Simulation summary

PBEsol on HSE06 geometries run on non-crystalline Al2O3 on (001)-oriented In2O3 in the bixbyite structure, model's 46 In atoms bonded to six O in the bixbyite In2O3 in a stack (remark: atoms' shifts narrowly missed their lab check; one small model of the interface) finished: mean initial-state In 3d binding-energy shift (relative to the mean line inside the bixbyite In2O3) = 0.03 eV, lowest initial-state In 3d binding-energy shift (relative to the mean line inside the bixbyite In2O3) = -0.21 eV, highest initial-state In 3d binding-energy shift (relative to the mean line inside the bixbyite In2O3) = 0.59 eV